Crystal & Symmetry & Case & Theory & Remark & Result \\
\hline
hydroxyl-terminated α-Al$_{2}$O$_{3}$(0001) (15.3 μ-OH/nm²) & - & band of the O-H stretch of weakly hydrogen-bonded OH bonded to two Al (2 modes per cell) at the reacting site after the step O-H* + SiMe3(NMe2) → O-SiMe3* + HNMe2, 1.4 nm² cell & PBEsol & not checked against measurements; the product may have lower forms & infrared intensity I$_{⊥}$ (per cell, field perpendicular to the surface plane) 120 km/mol \\
amorphous mixed oxide of indium, gallium and zinc in the atomic proportions 2:1:3 & - & Ga atom (bonded to 4 O at 1.83 to 1.87 Å), defect-free, quenched sample 1 & r²SCAN with semicore states & such values missed their lab check; a learned potential made the glass & ⁷¹Ga QCC (C_Q) 13.3 MHz \\
one added water molecule (whole or as two hydroxyls) in amorphous InGaZnO4 & - & at a site beside a void where it rests at charge 0 as two hydroxyls, with O bonded to In at 2.15 Å, In at 2.25 Å, Ga at 2.27 Å, and O bonded to Zn at 2.05 Å, Zn at 2.12 Å, In at 2.38 Å & DD-PBE0 & a learned potential made the glass; not checked against measurements, and a related check on crystals missed; one site in one model & energy of two hydroxyls relative to the intact molecule -0.20 eV \\
otherwise H-passivated Ge(110) surface & - & reaction H2O(g) → OH* + H* (dissociative adsorption) at two bonded surface atoms (bare Ge and bare Ge), 1.36 nm² cell & HSE06-D3(BJ)//r²SCAN+rVV10 with a ωB97M-V cluster correction & r2SCAN+rVV10 missed its lab check on barriers & E$_{a}$ from the adsorbed state 1.31 eV; TS energy vs. separated reactants 0.57 eV; reverse activation energy 2.03 eV \\
gaseous TaO2 & - & name: tantalum dioxide & binary-encounter-Bethe (BEB) theory on Hartree-Fock orbitals with an ωB97M-V threshold & not checked against measurements; Hartree-Fock's electronic state may differ from DFT's & total electron impact ionisation cross-section at 10 eV 0.162 Å²; total electron impact ionisation cross-section at 12 eV 0.411 Å²; total electron impact ionisation cross-section at 15 eV 1.17 Å²; total electron impact ionisation cross-section at 20 eV 2.84 Å²; total electron impact ionisation cross-section at 30 eV 4.95 Å²; total electron impact ionisation cross-section at 50 eV 6.68 Å² \\
H-terminated Si(100)-(2×1) (one H per dimer atom) & - & etch step (*Si)2(*SiH)SiBr + HF(g) → (*Si)2SiBrF + *SiH2 (HF breaking the Si-Si dimer bond), 1.18 nm² cell & r²SCAN+rVV10 & this method missed its lab check on barriers & E$_{a}$ (from the adsorbed state) 1.73 eV; E$_{TS}$ (relative to separated reactants) 1.38 eV; reverse activation energy 2.59 eV \\
a shorted capacitor of wurtzite AlN (0001) between Ni(111) electrodes & - & 8 cation planes thick, fcc Ni strained to fit the film, abrupt single-domain model & PBEsol with a finer k-mesh on r²SCAN+rVV10 geometries & the same calculation in r2SCAN+rVV10 missed its lab check; includes any change in the interface's bonding & Φ$_{n}$(P away from electrode) − Φ$_{n}$(P toward electrode) -0.23 eV \\
wurtzite GaN & P63mc & Sc on Ga's site next to a vacancy of N, net spin 1 μB at charge +2 and 0 μB at charge +1 & DD-r²SCAN & such barriers missed their lab check, and real ones can be far lower & electron capture barrier E$_{b}$ (classical, CCD, initial charge state q = +2) 1.37 eV; Marcus barrier height for electron trapping at the defect with charge +2 1.40 eV; hole capture barrier E$_{b}$ (classical, CCD, initial charge state q = +1) 0.01 eV; E$_{b}$ (Marcus), hole capture, q = +1 0.01 eV \\
gaseous WCl3(OH) & - & name: trichloro(hydroxo)tungsten & B2GP-PLYP-D3(BJ)//ωB97X-D3(BJ) & not checked against measurements & IP_vert 7.90 eV; adiabatic ionisation potential (AIP) 7.53 eV; vertical electron affinity (VEA) 1.03 eV; adiabatic electron affinity E$_{ea}$ 1.98 eV; E(neutral) − E(anion) at the anion's equilibrium geometry 2.87 eV \\
clean Ru(0001) & - & reaction RuO4 → RuO3* + O* at a full inhibitor layer of 1,3-dimethylimidazol-2-ylidene (bound by IMe → C5H7N2* + ½ H2; 3.8 per nm²), 1.57 nm² cell & r²SCAN+rVV10 & not checked against measurements; from a constrained structure, not a true saddle; the inhibitors move aside, over an unknown barrier; the top may be a constrained point on the way into the layer & apparent activation energy relative to the separated reactants -2.52 eV; transition-state destabilization by the inhibitor (positive if raised), inhibited minus uninhibited surface at their respective best sites 2.74 eV \\
6-atom Mo nanocluster on adsorbate-free beta-Mo$_{2}$N(001) & - & unreacted with the surface & PBEsol & the same calculation in r2SCAN+rVV10 missed its lab check & energy of the heaped or upright form less the flat-lying form 0.36 eV \\
Ga$_{2}$O$_{3}$ in the amorphous phase & - & O atom (bonded to 3 Ga; 2.44 Å from the defect) at an O vacancy holding one H (charge -1; as H on metal; the missing O was bonded to 4 Ga; nearest metals Ga at 1.9 Å, Ga at 2.1 Å, Ga at 2.2 Å, Ga at 2.3 Å and Ga at 3.2 Å) & HSE06 on r²SCAN geometries & such values missed their lab check; a learned potential made the glass; metals trap two of the electrons, and in HSE06 such forms are almost never as stable as charge +1 & ¹⁷O quadrupole coupling C_Q (eQV_zz/h) -4.17 MHz \\
an isolated pair of neutral Hf and Pt atoms & - & lowest electronic state found, head-on collision, by centre-of-mass energy & scalar-relativistic ωB97M-V & not checked against measurements; lacks spin-orbit coupling, which matters here & r$_{min}$ at 1 eV 1.779 angstrom; r$_{min}$ at 3 eV 1.727 angstrom; r$_{min}$ at 10 eV 1.610 angstrom; r$_{min}$ at 30 eV 1.440 angstrom; r$_{min}$ at 100 eV 1.209 angstrom \\
bixbyite indium(III) oxide & - & silicon-nitrogen pair (Si$_{\mathrm{In}}$–N$_{\mathrm{O}}$), charge 0, C1 symmetry, local vibrational mode: the 3rd highest of 7 found about its light atoms & r2SCAN & the structure may be metastable in r2SCAN & vibration angle of the defect's Si atom from a ⟨110⟩ direction 15 degrees \\
F-loss channel forming AlFBr⁻ in DEA to gaseous AlF$_{2}$Br & - & - & ωB97M-V//ωB97X-D3(BJ) & not checked against measurements & thermochemical threshold E$_{th}$(0 K) 4.21 eV \\
the reaction Ti(N(CH3)2)4* → Ti(CH3NCH2)(N(CH3)2)3* + H* on Al-terminated Al3Ti(110) & - & - & RPBE//rev-vdW-DF2 & this method puts whole depositions too far uphill & energy change of the surface reaction, each species adsorbed on its own 0.16 eV \\
cyclo[C(CH2CH3)(SiH3)CHCHCHCH] adsorbed on Si-terminated IrSi(011) (axes b < a < c) & - & - & detailed balance with unit sticking on r²SCAN+rVV10//rev-vdW-DF2 & the same calculation in rev-vdW-DF2 missed its lab check on binding energies & log10 of the rate constant for desorption in s⁻¹ at 200 °C -2.9; log10 of the rate constant for desorption in s⁻¹ at 300 °C 1.0; log10 of the rate constant for desorption in s⁻¹ at 400 °C 3.7 \\
reaction Mo((CH3)3CN)2(C2H4)Cl* → Mo((CH3)3CN)2Cl* + C2H4* on Mo(110) & - & - & harmonic transition-state theory on r²SCAN+rVV10//rev-vdW-DF2 & the same calculation in rev-vdW-DF2 missed its lab check on barriers & base-10 logarithm of the forward reaction rate constant in s⁻¹ at 200 °C 10.9; base-10 logarithm of the forward reaction rate constant in s⁻¹ at 300 °C 11.3; base-10 logarithm of the forward reaction rate constant in s⁻¹ at 400 °C 11.6; log10 of the reverse reaction rate per site in s⁻¹ at unit coverages and 300 °C 7.7 \\
amorphous TiO2 with 4.1 OH per nm² & - & (benzene)(1,3-cyclohexadiene)ruthenium adsorbed, 1.46 nm² cell & transition-state theory on optB88-vdW//r²SCAN+rVV10 & not checked against measurements; one patch of a glass that a learned potential made & activation energy of non-dissociative desorption at 250 °C (Arrhenius) 1.15 eV; log10[k$_{des}$,mol (s⁻¹)] at 150 °C 4.1; log10[k$_{des}$,mol (s⁻¹)] at 250 °C 6.7; log10[k$_{des}$,mol (s⁻¹)] at 350 °C 8.5; log10[k$_{des}$,mol (s⁻¹)] at 450 °C 9.8 \\
Al(N(CH3)3) adsorbed on Pt(111) & - & - & optB88-vdW//rev-vdW-DF2 & the same calculation in rev-vdW-DF2 missed its lab check & formation energy taking Al(s), CH$_{4}$(g), NH$_{3}$(g) and H$_{2}$(g) as the reference states -1.18 eV \\
RhAl & Pm-3m & randomly placed Rh vacancies, 11.8 per 100 lattice sites, or 24% of the Rh sites & LDA on PBEsol geometries & - & g(E$_{F}$), electronic density of states per atom at the Fermi level 0.28 states/(eV atom) \\
coincidence interface of tetragonal MoSi2(110) with TiN(001) & - & matched at 6:12 surface cells, rotated by 1.7°, TiN strained by 2.7% and -3.8% & r2SCAN & not checked against measurements; an idealized interface; the partner is strained, as a thick film wouldn't be & work of cleaving inside the MoSi$_{2}$, leaving its interfacial layer attached 3.23 J m-2 \\
Li + Y system (two neutral atoms in free space) & - & lowest electronic state found, classical scattering by the repulsive part of the potential, by centre-of-mass energy & scalar-relativistic Hartree-Fock & not checked against measurements & momentum-transport cross section for collisions at 100 eV 2.14 Å²; momentum-transport cross section for collisions at 300 eV 1.05 Å²; momentum-transport cross section for collisions at 1000 eV 0.431 Å²; momentum-transport cross section for collisions at 3000 eV 0.156 Å² \\
amorphous mixed oxide of indium, gallium and zinc in the atomic proportions 10:1:1 & - & O atom (bonded to 3 In and 1 Zn; 2.82 Å from the defect) at an O vacancy (charge 0; the missing O was bonded to 2 In and 1 Zn; nearest metals In at 1.7 Å, In at 1.9 Å, Zn at 2.1 Å, In at 3.4 Å and In at 3.5 Å) & r2SCAN & such values missed their lab check; a learned potential made the glass; it may ionize in a larger cell & ¹⁷O quadrupole coupling C_Q (eQV_zz/h) 1.71 MHz; η (EFG) 0.58 \\